{"formula": "the gas-phase reaction RuH2(PF3)4 → Ru(PF3)4 + H2", "xc": "a collision-limit estimate on ωB97M-V//PBE0-D3(BJ) with Lindemann falloff", "remark": "not checked against measurements", "log k upper limit (base 10, k in s⁻¹) at 300 °C and 100 Pa N2": 1.7}
{"formula": "the gas-phase reaction Sc(Me-amd)3 → Sc(CH3NC(CH2)NCH3)(Me-amd) + HMe-amd", "case": "HMe-amd: N,N'-dimethylacetamidine, Me-amd: N,N'-dimethylacetamidinate", "xc": "transition-state theory on PBE0-D3(BJ) with Lindemann falloff", "remark": "the same calculation in ωB97M-V missed its lab check on main-group rates; the saddle lies below the separated products", "log k upper limit (base 10, k in s⁻¹) at 300 °C and 100 Pa N2": -5.7}